Simulation summary

Crystal  Space group  Functional  Lattice parameter a [angstrom]  b-axis lattice constant [angstrom]  Lattice constant c [angstrom]  Crystallographic density Dx [g/cm³]  ⟨dNN⟩ [angstrom]  Minimum first-shell distance around W [angstrom]
WCr₂Si₆  No. 21  DFT-PBEsol  4.473  7.699  6.406  6.870  2.463  2.545